First-principles data

When Hf2IrAl3 (space group P21/m) is calculated with Meep, on r2SCAN, the contrast of the reticle's dense line/space pattern is 92.8 % and the two-pitch best-focus delta of the mask is 8.4 nm.

When Mn2IrBe3 (space group P63/mmc) is calculated with Meep, on r2SCAN, the contrast of the reticle's dense line/space pattern is 93.1 % and the two-pitch best-focus delta of the mask is 12.6 nm.

When Lu2Ir5InB2 (space group Cmmm) is calculated with Meep, on r2SCAN, the contrast of the reticle's dense line/space pattern is 97.2 % and the two-pitch best-focus delta of the mask is 5.6 nm.

When monoclinic Y2Os3Ge5 (space group C2/c) is calculated with Meep, on r2SCAN, the contrast of the reticle's dense line/space pattern is 94.6 % and the two-pitch best-focus delta of the mask is 5.7 nm.

When orthorhombic CrAlB (space group Cmcm) is calculated with Meep, on r2SCAN, the contrast of the reticle's dense line/space pattern is 92.8 % and the two-pitch best-focus delta of the mask is 7.7 nm.

When tetragonal Nb4MoGaSn2 (space group I4/mcm) is calculated with Meep, on r2SCAN, the contrast of the reticle's dense line/space pattern is 96.1 % and the two-pitch best-focus delta of the mask is 5.7 nm.

We ran Meep, on r2SCAN on ThPt15In2Sn2 (space group R-3m) and found that its contrast of the reticle's dense line/space pattern is 95.3 % and its two-pitch best-focus delta of the mask is 5.5 nm.

We ran Meep, on r2SCAN on cubic Bi5Se8 (space group F-43m) and found that its contrast of the reticle's dense line/space pattern is 93.4 % and its two-pitch best-focus delta of the mask is 15.1 nm.

We ran Meep, on r2SCAN on orthorhombic RuBe3 (space group Pmmn) and found that its contrast of the reticle's dense line/space pattern is 95.1 % and its two-pitch best-focus delta of the mask is 7.3 nm.

When tetragonal IrPdIn2 (space group P4/mmm) is calculated with Meep, on r2SCAN+rVV10, the contrast of the reticle's dense line/space pattern is 96.4 % and the two-pitch best-focus delta of the mask is 5.6 nm.

We ran Meep, on r2SCAN on orthorhombic HfCuSi (space group Pnma) and found that its contrast of the reticle's dense line/space pattern is 94.8 % and its two-pitch best-focus delta of the mask is 6.4 nm.

When rhombohedral BaLaO2 (space group R-3m) is calculated with Meep, on r2SCAN, the contrast of the reticle's dense line/space pattern is 99.8 % and the two-pitch best-focus delta of the mask is 15.2 nm.

When tetragonal RuAl3 (space group I4/mmm) is calculated with Meep, on r2SCAN, the contrast of the reticle's dense line/space pattern is 92.3 % and the two-pitch best-focus delta of the mask is 7.5 nm.

When HfSnS2 (space group P63/mmc) is calculated with Meep, on r2SCAN+rVV10, the contrast of the reticle's dense line/space pattern is 97.1 % and the two-pitch best-focus delta of the mask is 5.3 nm.

We ran Meep, on r2SCAN+rVV10 on monoclinic Hf5Se8 (space group C2/m) and found that its contrast of the reticle's dense line/space pattern is 98.9 % and its two-pitch best-focus delta of the mask is 6.8 nm.

When hexagonal Y2CuP2 (space group P63/mmc) is calculated with Meep, on r2SCAN, the contrast of the reticle's dense line/space pattern is 97.6 % and the two-pitch best-focus delta of the mask is 6.0 nm.